Calculations on Sn$_3$InRh$_4$Ca$_2$ (space group P-4m2, #115) with r2SCAN meta-GGA yield a cell volume per atom of 21 A^3/atom.
With r2SCAN meta-GGA, we obtain for Nb$_2$AgO$_6$ (space group P2$_1$/c, #14) a cell volume per atom of 12 A^3/atom.
Calculations on NbTiAs$_2$ (space group P-3m1, #164) with r2SCAN meta-GGA yield a cell volume per atom of 18 A^3/atom.
Calculations on MgCaRaAs$_2$ (space group Cmc2$_1$, #36) with r2SCAN+rVV10 yield a cell volume per atom of 29 A^3/atom.
Calculations on NiTa$_2$Te$_7$ (space group C2/m, #12) with r2SCAN+rVV10 yield a cell volume per atom of 27 A^3/atom.
Calculations on SmPm$_2$NdN$_4$ (space group P2/m, #10) with r2SCAN meta-GGA yield a cell volume per atom of 17 A^3/atom.
Calculations on VCo2Pt8 (space group C2/m) with r2SCAN meta-GGA yield a cell volume per atom of 14 A^3/atom.
With r2SCAN meta-GGA, we obtain for Y2O2(CO3) (space group Ama2) a cell volume per atom of 12 A^3/atom.